crystal	symmetry	case	method	remark	surface energy per unit area [J/m^2]	measured
GeBrF3(010) surface	Cmc21, orthorhombic	-	r²SCAN+rVV10	-	0.1	-
Ca3Cu4Si4	Immm	(001) surface	r²SCAN	-	1.2	-
Zr3Zn3O(111) surface	Fd-3m, cubic	-	r²SCAN	-	1.6	-
3C-SiC	F-43m	(331) surface	r²SCAN+rVV10	may be polar	4.0	SiC (hexagonal, P63mc): mean surface energy 3 J/m²
SrGaGeH(01-11) surface	P3m1, trigonal	-	r²SCAN+rVV10	may be polar	1.1	-
Th5BS4(310) surface	I4/m, tetragonal	-	r²SCAN	-	1.0	-
Mg2MnWO6	R3	(10-14) surface	r²SCAN+U	-	1.1	-
Zn2GeSiP4(102) surface	I-4, tetragonal	-	r²SCAN+rVV10	-	1.1	-
MgRh6P4(20-21) surface	P-6m2, hexagonal	-	r²SCAN	-	1.4	-
CdAlSbTe	R3m	(01-18) surface	r²SCAN+rVV10	-	0.6	-
Sc4MgIn3(001) surface	Pmma, orthorhombic	-	r²SCAN+rVV10	-	1.3	-
CoTi3S6(0001) surface	R-3, rhombohedral	-	r²SCAN	-	0.5	-